Computed values

Compound; Space group; System; Functional; Remark; Result
polar Pca2₁ HfO2 containing Ni on 3.12% of cation sites together with compensating O-site vacancies on 1.56% of O sites; -; stress-free, one quasi-random Hf31NiO63 cell, uniform polarization reversal with the polar and spacer layers swapping roles; r2SCAN+rVV10; another path to the same state is lower; "volume per cation site at the transition state 35.12 Å3; calculated electronic band gap (at the transition state) 2.5 eV"
bare α-Al2O3(0001) slab; -; ordered monolayer of the sulfonic acid C8H18O3S (R-SO3H → RSO3* + H*, R = octyl, H* on a surface anion), 3.41 molecules per nm², 2 per cell; rev-vdW-DF2; -; "number of gauche defects in the chains 0 per cell; avg. no. of bonds to substrate 1.5 per molecule; average O–Al bond length (molecule–surface) 1.83 Å"
Ni2Al3; P-3m1; (11-21) surface, outer planes as cut: Al/Ni/Al/Al at depths of 0.0/0.3/0.7/1.2 Å, axes: 4.0 × 4.0 × 4.9 Å; optB88-vdW//rev-vdW-DF2; not checked against measurements; workfunction 4.5 eV
TaNi2Te3; P21/m; r2SCAN structure, axes b < a < c; r2SCAN meta-GGA; without dispersion, so weakly bound layers or chains may lie too far apart; ⟨vF⟩ 3.25 ×10⁵ m/s
CoCp adsorbed on Co/Si-terminated CoSi(100); -; -; rev-vdW-DF2; -; "net charge of the adsorbed species by Bader analysis -0.20 e; work function shift on adsorption at 1 adsorbate per 1.17 nm² -0.46 eV; highest harmonic wavenumber of the adsorbate 3147 cm^-1"
dissociative electron ionisation of an isolated GeFCl2 molecule into GeCl2⁺, atomic fluorine and 2 outgoing electrons; -; -; r2SCAN-D4//ωB97X-D3(BJ); not checked against measurements; minimum energy thermochemically required for the reaction at 0 K 13.33 eV
N adatom on the Ir(111) surface with an initial CH areal density of 5.8 nm⁻²; -; 1.03 nm² cell; rev-vdW-DF2; this method missed its lab check on clean surfaces; "formation energy w.r.t. NH3(g) + H2(g) 0.97 eV; adsorption energy difference from the bare surface (positive if weaker) 0.47 eV"
a-In-Zn-O with an In:Zn atomic ratio of 5:1; -; -; HSE06 hybrid DFT; a learned potential made the glass; "valence band maximum (VBM) composition, In part 4 %; valence band maximum (VBM) composition, Zn part 8 %; valence band maximum (VBM) composition, O part 87 %"
Gd-doped rocksalt Al0.83Sc0.17N with 16.7% of the cation sites substituted; -; stress-free, one quasi-random Al32Sc8Gd8N48 cell; HSE06 on r2SCAN+rVV10 geometries; the same calculation in r2SCAN+rVV10 missed its lab check; energy difference from the wurtzite phase, E − E_wurtzite 266.9 meV per formula unit
amorphous SiO2 surface with a free OH density of 1.4 nm⁻²; -; one impact of a neutral 15 eV Ar atom, incident along the normal, aimed at a point 0.1 Å from the highest Si atom, on a line that passes 1.28 Å from O at the top and 1.96 Å from H 0.1 Å above the top, slab at 0 K; r2SCAN molecular dynamics; "one trajectory, not a mean; a learned potential made the glass"; maximum H recoil energy in the slab 0.18 eV
free-standing (100) slab of monoclinic (P21/c) ZrO2 with 6 cation layers; -; 2×1 cell, bare; r2SCAN+rVV10; not checked against measurements; "mean cation–O bond length for 2-coordinate O at the surface 1.98 Å; average Bader charge of 2-fold coordinated surface O -1.21 e; mean cation–O bond length for 4-coordinate O at the surface 2.25 Å; average Bader charge of 4-fold coordinated surface O -1.39 e"
MgO; Fm-3m; Na on Mg's site, charge -1, no free-carrier scattering; HSE06 (partly with r2SCAN force constants) + T-matrix and Boltzmann transport; "the same calculation in r2SCAN missed its lab check on dopants that give free carriers; the defect's scattering is probably a little low"; defect density required to reduce the lattice thermal conductivity by 10% at room temperature 1.6e+20 per cm³
nitrogen substituting for oxygen in amorphous indium zinc oxide with In:Zn = 1:5; -; mean over sites; HSE06 (relaxed in HSE06); "a learned potential made the glass; not checked against measurements, and a related check on crystals missed; the RPA puts such levels lower in energy"; Ec − ε(-/+) 0.61 eV
NH2/NH-terminated amorphous Si3N4 (4.3 NH2/nm², 4.3 NH/nm²); -; "dimethylbis(methylcyclopentadienyl)hafnium adsorbed on a full inhibitor layer of acetylacetone (enol) (bound by Hacac + NH2* → C5H7O2* + NH3; 3.4 per nm²), less one molecule per cell,, 1.16 nm² cell"; transition-state theory on optB88-vdW//r2SCAN+rVV10; "not checked against measurements; one patch of a glass that a learned potential made; the slab has a lower form; with estimated vibrations"; "Arrhenius activation energy of molecular desorption at 250 °C 1.05 eV; log10 k_des (k_des in s⁻¹) for desorption of the intact molecule at 150 °C 5.8; log10 k_des (k_des in s⁻¹) for desorption of the intact molecule at 250 °C 8.2; log10 k_des (k_des in s⁻¹) for desorption of the intact molecule at 350 °C 9.8"
cassiterite (tin(IV) oxide); -; Mg_Sn; HSE06 hybrid DFT; this charge state isn't settled; "distance between Mg and its nearest neighbor O in the +2 charge state 1.89 Å; off-center distance of the Mg dopant, charge state +2 0.39 Å; distance between Mg and its nearest neighbor O in the +1 charge state 1.90 Å; off-center distance of the Mg dopant, charge state +1 0.35 Å; distance between Mg and its nearest neighbor O in the 0 charge state 1.94 Å; off-center distance of the Mg dopant, charge state 0 0.28 Å"
amorphous indium gallium oxide with an atomic In:Ga ratio of 2:1; -; "O atom (bonded to 3 In and 1 Ga; 3.08 Å from the defect) at interstitial H (charge +1; as a hydroxyl; nearest metals Ga at 2.4 Å, In at 2.7 Å, Ga at 2.8 Å, Ga at 3.0 Å and In at 3.2 Å)"; r2SCAN meta-GGA; "not checked against measurements; a learned potential made the glass; without the cell's charged background, about 0.2 eV higher per unit of positive charge; with the core hole its sign may differ"; "initial-state oxygen 1s core-electron binding energy minus its mean value in the film without defects 0.21 eV; initial-state O 1s core-level binding energy shift relative to the same atom in the defect-free structure -0.05 eV"
ZrB2; P6/mmm; Al on B's site; PBEsol on r2SCAN geometries; "not checked against measurements; may not be converged with the cell's size"; E_sol(Al), μ_Al = E_bulk(Al), μ_B = E_bulk(B) 3.48 eV
gaseous RuBr(CO)2; -; name: bromodicarbonylruthenium; ωB97M-V//ωB97X-D3(BJ); "not checked against measurements; unsure, as CCSD(T) disagrees"; adiabatic electron affinity Eea 2.56 eV
the reaction cyclo[CH2CH2CH2CHCH]* → cyclo[CH2CH2CHCHCH]* + H* on Al-terminated γ-TiAl(110); -; -; RPBE//rev-vdW-DF2; not checked against measurements; reaction energy relative to isolated adsorbed species, without coadsorbate interactions 0.21 eV
interstitial C near the interface of SiO2 on the polar faces of 4H-SiC; -; 4.2 Å into the 4H-SiC from interface 1, the Si face, (0001), of 4H-SiC against SiO2, bonded to 1 C + 2 Si at charge +2, bonded to 1 C + 3 Si at charge -2; HISS; "one site in one model; a lower state of another sort isn't counted; the same calculation in HSE06 missed its lab check"; "ε(+2/+1) − E_VBM, 4H-SiC 0.87 eV; ε(+1/0) − E_VBM, 4H-SiC 1.69 eV"
a bilayer of MoSSe (Se-Mo-S from the bottom) on MoSe2 with its upper layer shifted 7/12 of the cell's long diagonal from AbA AbA stacking; -; sites lettered from the bottom, anions in capitals, strained to a common lattice, AbA BcB is at 1/3; r2SCAN+rVV10; not checked against measurements; "energy relative to AbA BcB stacking 7.55 meV per unit cell; vdW gap d_vdW (atomic plane to atomic plane) 3.343 Å; change in electrostatic potential from the bottom vacuum to the top vacuum -702.7 mV"
Ru(0001) clean surface; -; "reaction NMe2* + H* → HNMe2 (ligand's removal by adsorbed hydrogen; following HNMe2 → NMe2* + H*), 1.01 nm² cell"; RPBE//r2SCAN+rVV10; not checked against measurements; "E_rxn to fully separated products 0.36 eV; ΔE(ads. products), pre-desorption reaction energy -0.05 eV; desorption energy of the gaseous product 0.41 eV"
BaIr2Si2; P21/c; r2SCAN structure, axes b < c < a; HSE06 + Boltzmann transport with a constant mean free path; "the same calculation in r2SCAN missed its lab check; so anisotropic that a polycrystal's value can lie far from the mean"; ordinary RH at 295 K (low-field limit, directional average, negative if electron-like) 3.68 ×10⁻¹⁰ m³/C
the aqueous equilibrium [Co(H2O)6]³⁺ + F⁻ ⇌ [CoF(H2O)5]²⁺ + H2O; -; -; DLPNO-CCSD(T)/CBS//B3LYP-D4 plus ωB97M-V/SMD solvation with no outer waters; "the same calculation in ωB97M-V/SMD missed its lab check; the method's mean absolute error on like measurements is 9.5 log units"; log10 K_assoc at T = 25 °C 25.4
Si(111):H (1 H per top Si); -; etch step (*Si)3SiBr + Br2(g) → (*Si)2SiBr2 + *SiBr (Br2 breaking the Si-Si back bond), 1.15 nm² cell; r2SCAN+rVV10; not checked against measurements; E_ads = E(surface + reactant) − E(surface) − E(reactant) -0.29 eV
pristine Si0.5Ge0.5(100) with tilted dimers in a p(2×2) arrangement; -; reaction Ge2H6 → GeH2(GeH3)* + H*, 1.22 nm² cell; rev-vdW-DF2//r2SCAN+rVV10; "not checked against measurements; one random arrangement of the alloy"; energy of the adsorbed products relative to the separated reactants -1.81 eV
cubic diamond (carbon); -; Cu_C, charge +1, spin 1, about C3v symmetry, nucleus: C with 4 C at 1.52 to 1.55 Å and 1 Cu at 2.48 Å, 2.48 Å from the atom with the most spin, mean of 3 alike; PBEsol on HSE06 geometries; -; "A_iso(¹³C) -4.63 MHz; ¹³C anisotropic hyperfine parameter b (A∥ = a + 2b) 0.83 MHz; local spin population from Voronoi analysis 0.005 electrons"
gas-phase dissociative ionization e⁻ + Me2S2 → CH3SS⁺ + CH3 + 2 e⁻; -; parent molecule: dimethyl disulfide; CCSD(T)//ωB97X-D3(BJ); not checked against measurements; minimum energy thermochemically required for the reaction at 0 K 11.04 eV
non-crystalline In–Ga–Zn oxide with [In]:[Ga]:[Zn] = 3:2:1; -; "O atom (neighbours In at 2.06 Å (which has 4 O), In at 2.15 Å (4 O), In at 2.24 Å (6 O); 3.65 Å from the defect) at an O vacancy holding one H (charge 0; as H on metal; the missing O was bonded to 1 In, 2 Ga and 1 Zn; nearest metals In at 1.8 Å, Ga at 2.0 Å, Zn at 2.2 Å, Ga at 2.5 Å and Ga at 3.5 Å)"; LAK on r2SCAN geometries; "a learned potential made the glass; it may ionize in a larger cell; this form is never the stable one in HSE06"; "s-like net spin within the atom's PAW radius 0.005 electrons; α minus β p-electron population in the atom's PAW sphere 0.055 electrons"
gas-phase reaction GaF3(NMe3) → GaF3 + NMe3; -; -; a collision-limit estimate on ωB97M(2)//PBE0-D3(BJ); not checked against measurements; "log10 of an upper bound on the high-pressure rate constant in s⁻¹ at 200 °C -2.0; log10 of an upper bound on the high-pressure rate constant in s⁻¹ at 300 °C 1.6; log10 of an upper bound on the high-pressure rate constant in s⁻¹ at 400 °C 4.0"
reactant complex of the gas-phase abstraction Co(tmeda)Cl2 + H → Co(CH3N(CH2)CH2CH2N(CH3)CH3)Cl2 + H2; -; "triplet; tmeda: tetramethylethylenediamine"; ωB97M-V//ωB97X-D3(BJ); not checked against measurements; ΔH_298 with respect to the isolated reactants -81.9 kJ mol⁻¹
bare (100) face of TiN; -; "bis(cyclopentadienyl)dihydridomolybdenum adsorbed on a full inhibitor layer of acetylacetone (enol) (bound by Hacac → C5H7O2* + ½ H2; 3.4 per nm²), 1.78 nm² cell"; transition-state theory on r2SCAN+rVV10; "not checked against measurements; with estimated vibrations"; "Arrhenius activation energy of molecular desorption at 250 °C 0.45 eV; log10 of the prefactor of molecular desorption in s⁻¹ at 250 °C 17.0; log10 k_des (k_des in s⁻¹) for desorption of the intact molecule at 150 °C 11.6; log10 k_des (k_des in s⁻¹) for desorption of the intact molecule at 250 °C 12.7"